Computed values

r2SCAN meta-GGA predicts that AlMgLiSe3 (space group P21) has a binding energy of a hydrogen-like donor of 83.1 meV, an orbital radius of a hydrogen-like donor of 12.7 Å and a static permittivity that screens a point charge of 6.9.
r2SCAN+rVV10 gives In2Hg3Se6 (space group R3) a binding energy of a hydrogen-like donor of 3.7 meV, an orbital radius of a hydrogen-like donor of 114.8 Å and a static permittivity that screens a point charge of 17.0.
r2SCAN meta-GGA gives ZnGa2S4 (space group P-42m) a binding energy of a hydrogen-like donor of 45.1 meV, an orbital radius of a hydrogen-like donor of 18.0 Å and a static permittivity that screens a point charge of 8.9.
r2SCAN+rVV10 predicts that AlKTe2 (space group I4/mcm) has a binding energy of a hydrogen-like donor of 74.2 meV, an orbital radius of a hydrogen-like donor of 11.6 Å and a static permittivity that screens a point charge of 8.5.
r2SCAN+rVV10 gives tetragonal TlInSe2 (space group I4/mcm) a binding energy of a hydrogen-like donor of 11.0 meV, an orbital radius of a hydrogen-like donor of 25.0 Å and a static permittivity that screens a point charge of 26.7.
r2SCAN+rVV10 predicts that AgHg2GaS4 (space group I-42m) has a binding energy of a hydrogen-like donor of 3.9 meV, an orbital radius of a hydrogen-like donor of 101.9 Å and a static permittivity that screens a point charge of 18.0.
r2SCAN meta-GGA predicts that Cd2Ge2As3P (space group C2) has a binding energy of a hydrogen-like donor of 2.1 meV, an orbital radius of a hydrogen-like donor of 219.0 Å and a static permittivity that screens a point charge of 16.0.
r2SCAN meta-GGA gives sodium indate (space group R-3m) a binding energy of a hydrogen-like donor of 57.6 meV, an orbital radius of a hydrogen-like donor of 13.0 Å and a static permittivity that screens a point charge of 9.6.
r2SCAN meta-GGA gives Ba2ZnN2 (space group I4/mmm) a binding energy of a hydrogen-like donor of 21.7 meV, an orbital radius of a hydrogen-like donor of 11.3 Å and a static permittivity that screens a point charge of 28.3.
r2SCAN+rVV10 gives GaCd2AgS4 (space group I-42m) a binding energy of a hydrogen-like donor of 30.0 meV, an orbital radius of a hydrogen-like donor of 26.7 Å and a static permittivity that screens a point charge of 9.0.
r2SCAN meta-GGA predicts that Zn2Na2Se3 (space group C2/c) has a binding energy of a hydrogen-like donor of 30.2 meV, an orbital radius of a hydrogen-like donor of 23.7 Å and a static permittivity that screens a point charge of 10.1.
r2SCAN meta-GGA predicts that BaSi4O9 (space group P321) has a binding energy of a hydrogen-like donor of 205.7 meV, an orbital radius of a hydrogen-like donor of 4.5 Å and a static permittivity that screens a point charge of 8.6.
r2SCAN meta-GGA predicts that Cd4OS3 (space group Pmn21) has a binding energy of a hydrogen-like donor of 22.0 meV, an orbital radius of a hydrogen-like donor of 33.4 Å and a static permittivity that screens a point charge of 9.7.
r2SCAN meta-GGA gives Li2ZnSiS4 (space group I-4) a binding energy of a hydrogen-like donor of 159.7 meV, an orbital radius of a hydrogen-like donor of 6.47 Å and a static permittivity that screens a point charge of 7.1.
r2SCAN+rVV10 gives BeCd2Te3 (space group Cmc21) a binding energy of a hydrogen-like donor of 20.1 meV, an orbital radius of a hydrogen-like donor of 35.9 Å and a static permittivity that screens a point charge of 10.0.
r2SCAN meta-GGA predicts that O3-ScNaO2 (space group R-3m) has a binding energy of a hydrogen-like donor of 174.88 meV, an orbital radius of a hydrogen-like donor of 3.3 Å and a static permittivity that screens a point charge of 13.7.